According to LAK on r²SCAN geometries, a Zn atom (bonded to 4 O; 3.83 Å from the defect) at interstitial H (charge +1; as a hydroxyl; nearest metals Zn at 2.3 Å, Zn at 2.3 Å, Zn at 2.6 Å, Zn at 2.6 Å and Zn at 2.7 Å) in a-InZnO (In:Zn = 1:5) (remark: such values missed their lab check; a learned potential made the glass) has a ⁶⁷Zn C_Q of 6.1 MHz.
According to DFT-r2SCAN, a Zn atom (bonded to 4 O; 3.18 Å from the defect) at an O vacancy (charge +2; the missing O was bonded to 4 In; nearest metals In at 2.2 Å, In at 2.3 Å, In at 2.4 Å, In at 2.8 Å and Zn at 3.2 Å) in a-InZnO (In:Zn = 1:1) (remark: such values missed their lab check; a learned potential made the glass) has a ⁶⁷Zn C_Q of 33.7 MHz and an EFG tensor asymmetry of 0.29.
According to DFT-r2SCAN, a Zn atom (bonded to 4 O; to 5 O without the defect; 2.45 Å from the defect) at an O vacancy with one H 4.2 Å away (charge -1; as H on metal; the missing O was bonded to 1 In and 3 Zn; the metals nearest to the vacant site are Ga at 1.5 Å, In at 1.8 Å, Zn at 2.5 Å, Zn at 2.6 Å and Zn at 3.3 Å) in amorphous 1:1:4 indium-gallium-zinc oxide (remark: such values missed their lab check; a learned potential made the glass; metals trap two of the electrons, and in HSE06 such forms are almost never as stable as charge +1) has a ⁶⁷Zn C_Q of 29.1 MHz and an EFG tensor asymmetry of 0.07.
At the LAK on r²SCAN geometries level, a Zn atom (bonded to 3 O and 1 H; to 4 O without the defect; 1.75 Å from the defect) at an O vacancy holding one H (charge +1; as H on metal; the missing O was bonded to 5 Zn; nearest metals Zn at 2.1 Å, Zn at 2.1 Å, Zn at 2.4 Å, Zn at 2.4 Å and Zn at 2.8 Å) in a-GaZnO (Ga:Zn = 1:5) (remark: such values missed their lab check; a learned potential made the glass) shows a ⁶⁷Zn C_Q of 17.0 MHz.
At the HSE06 on r²SCAN geometries level, a Zn atom (bonded to 4 O; 2.31 Å from the defect) at interstitial H (charge +1; as a hydroxyl; nearest metals Zn at 2.3 Å, Zn at 2.5 Å, Ga at 2.6 Å, Zn at 2.8 Å and Ga at 2.9 Å) in a-GaZnO (Ga:Zn = 1:2) (remark: such values missed their lab check; a learned potential made the glass; includes a lasting rearrangement of the glass; the sign means little, as η is near 1) shows a ⁶⁷Zn C_Q of -19.1 MHz.
At the HSE06 on r²SCAN geometries level, a Zn atom (bonded to 4 O; 3.68 Å from the defect) at interstitial H (charge -1; as H on metal; nearest metals In at 1.8 Å, In at 1.9 Å, In at 3.0 Å, In at 3.4 Å and Zn at 3.7 Å) in a-InZnO (In:Zn = 2:1) (remark: such values missed their lab check; a learned potential made the glass; usually not the lowest form at this charge; includes a lasting rearrangement of the glass) shows a ⁶⁷Zn C_Q of 32.7 MHz.
According to HSE06 on r²SCAN geometries, a Zn atom (bonded to 4 O; 3.13 Å from the defect) at an O vacancy holding two H (charge 0; as two H on metals; the missing O was bonded to 3 In and 1 Zn; nearest metals In at 2.0 Å, In at 2.1 Å, Zn at 2.5 Å, In at 2.6 Å and Zn at 3.2 Å) in amorphous 2:1:3 indium-gallium-zinc oxide (remark: such values missed their lab check; a learned potential made the glass) has a ⁶⁷Zn C_Q of -14.1 MHz.
At the HSE06 on r²SCAN geometries level, a Zn atom (bonded to 4 O; to 5 O without the defect; 2.66 Å from the defect) at interstitial H (charge +1; as a hydroxyl; nearest metals Zn at 2.4 Å, Zn at 2.5 Å, Zn at 2.7 Å, In at 2.8 Å and Zn at 3.0 Å) in amorphous In-Zn oxide (In:Zn = 1:3) (remark: such values missed their lab check; a learned potential made the glass) shows a ⁶⁷Zn C_Q of 30.2 MHz.
At the LAK on r²SCAN geometries level, a Zn atom (bonded to 4 O; 3.71 Å from the defect) at an O vacancy (charge +2; the missing O was bonded to 1 In and 3 Zn; nearest metals Zn at 2.2 Å, In at 2.3 Å, Zn at 2.3 Å, Zn at 2.9 Å and Zn at 3.7 Å) in amorphous 5:1:6 indium-gallium-zinc oxide (remark: such values missed their lab check; a learned potential made the glass; includes a lasting rearrangement of the glass) shows a ⁶⁷Zn C_Q of -21.4 MHz.
According to DFT-r2SCAN, a Zn atom (bonded to 4 O at 1.87 to 2.13 Å) in amorphous 1:3:6 indium-gallium-zinc oxide (no defects, quench #7) (remark: such values missed their lab check; a learned potential made the glass) has a ⁶⁷Zn C_Q of -25.3 MHz and an EFG tensor asymmetry of 0.84.
According to DFT-r2SCAN, a Zn atom (bonded to 4 O at 1.91 to 2.04 Å) in a-GaZnO (Ga:Zn = 1:1) (no defects, quench #7) (remark: such values missed their lab check; a learned potential made the glass) has a ⁶⁷Zn C_Q of 20.5 MHz and an EFG tensor asymmetry of 0.43.
At the DFT-r2SCAN level, a Zn atom (bonded to 4 O at 1.89 to 1.99 Å) in amorphous 10:1:1 indium-gallium-zinc oxide (no defects, quench #7) (remark: such values missed their lab check; a learned potential made the glass) shows a ⁶⁷Zn C_Q of 30.3 MHz and an EFG tensor asymmetry of 0.60.
At the HSE06 on r²SCAN geometries level, a Zn atom (bonded to 4 O; 3.70 Å from the defect) at an O vacancy (charge 0; the missing O was bonded to 2 In, 1 Ga and 1 Zn; nearest metals Ga at 1.6 Å, In at 1.9 Å, Zn at 2.3 Å, In at 2.7 Å and Ga at 3.0 Å) in amorphous In-Ga-Zn oxide (In:Ga:Zn = 1:1:2) (remark: such values missed their lab check; a learned potential made the glass; includes a lasting rearrangement of the glass) shows a ⁶⁷Zn C_Q of -15.8 MHz.
According to LAK on r²SCAN geometries, a Zn atom (neighbours O at 1.95, 2.02, 2.03 and 2.04 Å; nearest metal Zn at 3.08 Å; 2.2 Å from the defect) at an O vacancy (charge +2; the missing O was bonded to 2 In and 1 Zn; nearest metals Zn at 2.2 Å, In at 2.6 Å, In at 2.6 Å, Zn at 2.9 Å and In at 3.1 Å) in amorphous 3:1:2 indium-gallium-zinc oxide (remark: such values missed their lab check; a learned potential made the glass) has a ⁶⁷Zn C_Q of 14.4 MHz and an EFG tensor asymmetry of 0.24.
According to DFT-r2SCAN, a Zn atom (bonded to 4 O; 3.17 Å from the defect) at an O vacancy with two H 3.4 and 5.8 Å away (charge +2; as one H on metal and a hydroxyl; the missing O was bonded to 2 Ga and 1 Zn; the metals nearest to the vacant site are Ga at 1.7 Å, Ga at 2.0 Å, Zn at 2.2 Å, Ga at 3.3 Å and Zn at 3.4 Å) in a-GaZnO (Ga:Zn = 2:1) (remark: such values missed their lab check; a learned potential made the glass; includes a lasting rearrangement of the glass; the sign means little, as η is near 1) has a ⁶⁷Zn C_Q of -29.5 MHz and an EFG tensor asymmetry of 0.91.
According to HSE06 on r²SCAN geometries, a Zn atom (bonded to 4 O at 1.96 to 2.16 Å) in amorphous 3:1:1 indium-gallium-zinc oxide (no defects, quench #7) (remark: such values missed their lab check; a learned potential made the glass) has a ⁶⁷Zn C_Q of 14.8 MHz.
According to LAK on r²SCAN geometries, a Zn atom (with a share of the trapped electrons; neighbours O at 1.94, 2.01 and 2.20 Å; nearest metal In at 2.65 Å; 1.89 Å from the defect) at an O vacancy holding one H (charge -1; as H on metal; the missing O was bonded to 2 In, 1 Ga and 1 Zn; nearest metals In at 1.8 Å, Zn at 1.9 Å, Ga at 2.3 Å, In at 2.6 Å and Zn at 3.0 Å) in InGaZnO4 (amorphous) (remark: such values missed their lab check; a learned potential made the glass; it may ionize in a larger cell; metals trap two of the electrons, and in HSE06 such forms are almost never as stable as charge +1) has a ⁶⁷Zn C_Q of 21.5 MHz and an EFG tensor asymmetry of 0.78.
At the DFT-r2SCAN level, a Zn atom (neighbours O at 1.92, 1.97, 2.20 and 2.48 Å; H at 1.66 Å; nearest metal Zn at 2.75 Å; 1.66 Å from the defect) at an O vacancy holding one H (charge +1; as H on metal; the missing O was bonded to 5 Zn; nearest metals Zn at 1.9 Å, Zn at 2.0 Å, Zn at 2.1 Å, Zn at 2.4 Å and Zn at 2.5 Å) in amorphous In-Zn oxide (In:Zn = 1:2) (remark: such values missed their lab check; a learned potential made the glass) shows a ⁶⁷Zn C_Q of 29.0 MHz and an EFG tensor asymmetry of 0.41.
At the HSE06 on r²SCAN geometries level, a Zn atom (bonded to 4 O; 3.42 Å from the defect) at an O vacancy with one H 2.2 Å away (charge -1; as H on metal; the missing O was bonded to 2 In and 2 Ga; the metals nearest to the vacant site are In at 1.5 Å, Zn at 1.7 Å, In at 2.3 Å, Ga at 2.8 Å and Ga at 3.7 Å) in amorphous In-Ga-Zn oxide (In:Ga:Zn = 4:2:3) (remark: such values missed their lab check; a learned potential made the glass; metals trap two of the electrons, and in HSE06 such forms are almost never as stable as charge +1) shows a ⁶⁷Zn C_Q of -26.2 MHz.
According to HSE06 on r²SCAN geometries, a Zn atom (bonded to 4 O at 1.89 to 2.00 Å) in amorphous 2:1:1 indium-gallium-zinc oxide (no defects, quench #8) (remark: such values missed their lab check; a learned potential made the glass) has a ⁶⁷Zn C_Q of -16.9 MHz.
At the HSE06 on r²SCAN geometries level, a Zn atom (bonded to 4 O; to 5 O without the defect; 3.46 Å from the defect) at an O vacancy (charge 0; the missing O was bonded to 3 Ga; nearest metals Ga at 1.5 Å, Ga at 1.7 Å, Ga at 2.9 Å, Ga at 3.0 Å and Zn at 3.5 Å) in a-GaZnO (Ga:Zn = 5:1) (remark: such values missed their lab check; a learned potential made the glass) shows a ⁶⁷Zn C_Q of 40.1 MHz.
According to DFT-r2SCAN, a Zn atom (neighbours O at 1.95, 1.99 and 2.19 Å; H at 1.57 Å; nearest metal Ga at 2.84 Å; 1.57 Å from the defect) at an O vacancy holding one H (charge -1; as H on metal; the missing O was bonded to 2 Ga and 1 Zn; nearest metals Ga at 1.5 Å, Ga at 1.6 Å, Zn at 2.0 Å, Ga at 3.5 Å and Zn at 3.5 Å) in amorphous 1:3:2 indium-gallium-zinc oxide (remark: such values missed their lab check; a learned potential made the glass; metals trap two of the electrons, and in HSE06 such forms are almost never as stable as charge +1) has a ⁶⁷Zn C_Q of 29.5 MHz and an EFG tensor asymmetry of 0.85.